- monoclinic MnFe₂SnC (space group C2/m): DFT-r2SCAN C46 9.6 GPa
- rhombohedral sodium hexafluorogallate (Na₃GaF₆) (space group R-3): DFT-HSE06 theoretical minimum vertical gap between the valence and conduction bands 8.60 eV, theoretical energy gap including spin-orbit interaction 8.54 eV